a mean-field microkinetic model on optB88-vdW//rev-vdW-DF2 (worse than guessing on published processes) run on rhodium thermal ALD on Rh(111), metal precursor Rh(CH₂CHCH₂)₃, co-reactant 1,3-C6H8 (1,3-cyclohexadiene), doses: 10 Pa for 2 s then 100 Pa for 10 s, with 5 s purges, chd: 1,3-cyclohexadiene (remark: this model missed its lab check; the model has no sink for the precursor's carbon, so any that stays limits growth; no growth of Rh, with solid C favoured; that may be false, as this functional puts deposition too far uphill) finished: net Rh growth per cycle (200 °C) = 0.0062 atoms/nm², net Rh growth per cycle (300 °C) = 0.00 atoms/nm², net Rh growth per cycle (400 °C) = 0.00 atoms/nm²